Q: What does PBE0-D3(BJ)//ωB97X-D3(BJ) give for the electron-induced cleavage of a free TaO(OH) molecule into neutral TaO, the OH⁺ fragment ion and 2 outgoing electrons (remark: not checked against measurements)?
A: The thermodynamic energy threshold E_thr at 0 K is 18.00 eV.